First-principles data

DFT-PBEsol gives wurtzite Zn0.67Mg0.33O with Ga on 8.33% of the cation sites and compensating vacancies on 4.17% of the cation sites (stress-free, one quasi-random Zn26Mg16Ga4O48 cell, uniform polarization reversal through the layered hexagonal structure) (remark: the same calculation in r2SCAN+rVV10 missed its lab check; real films switch at far lower fields) an intrinsic coercive field from the path's steepest slope (forward) of 6.6 MV/cm and an intrinsic coercive field from the path's steepest slope (backward) of 5.5 MV/cm.

DFT (LDA) predicts that the polar Pca2₁ phase of HfO2 with 3.12 cat.% Mg and 3.12 cat.% W (σ = 0, Hf30MgWO64 SQS (one configuration), homogeneous P reversal through P4_2/nmc) (remark: the same calculation in r2SCAN+rVV10 missed its lab check; the tetragonal structure is no minimum here, so the path may pass by others; real films switch at far lower fields) has an intrinsic coercive field from the path's steepest slope (forward) of 17.2 MV/cm and an intrinsic coercive field from the path's steepest slope (backward) of 16.5 MV/cm.

DFT-r2SCAN predicts that Li and P co-doped wurtzite GaN (8.33% and 8.33% of cation sites, respectively) (stress-free, one Ga40Li4P4N48 SQS, homogeneous ferroelectric reversal along the path through the layered-hexagonal nonpolar reference) (remark: the same calculation in r2SCAN+rVV10 missed its lab check; real films switch at far lower fields) has an intrinsic coercive field from the path's steepest slope (forward) of 36.3 MV/cm and an intrinsic coercive field from the path's steepest slope (backward) of 37.8 MV/cm.

DFT-r2SCAN predicts that the polar Pca2₁ phase of ZrO2 with 6.25 cat.% Sc and 6.25 cat.% V (stress-free, one SQS (Zr28Sc2V2O64), homogeneous switching, polar layers become spacers and spacers become polar) (remark: the same calculation in r2SCAN+rVV10 missed its lab check; real films switch at far lower fields) has an intrinsic coercive field from the path's steepest slope (forward) of 4.2 MV/cm and an intrinsic coercive field from the path's steepest slope (backward) of 6.5 MV/cm.

DFT (LDA) gives polar Pca2₁ HfO2 containing Sc on 6.25% of cation sites together with compensating O-site vacancies on 1.56% of O sites ((001) film, 0% biaxial strain, Hf30Sc2O63 SQS cell, homogeneous polarization switching via Pbcm with O crossing the cation planes) (remark: the same calculation in r2SCAN+rVV10 missed its lab check; real films switch at far lower fields) an intrinsic coercive field from the path's steepest slope (forward) of 19.8 MV/cm and an intrinsic coercive field from the path's steepest slope (backward) of 19.8 MV/cm.

DFT (LDA) predicts that wurtzite AlN co-doped with 25% Mg and 25% Hf on the cation sublattice, with the dopants restricted to every other basal plane (zero stress, Al24Mg12Hf12N48 supercell, homogeneous polarization switching via the layered hexagonal phase) (remark: the same calculation in r2SCAN+rVV10 missed its lab check; real films switch at far lower fields) has an intrinsic coercive field from the path's steepest slope (forward) of 7.0 MV/cm and an intrinsic coercive field from the path's steepest slope (backward) of 7.1 MV/cm.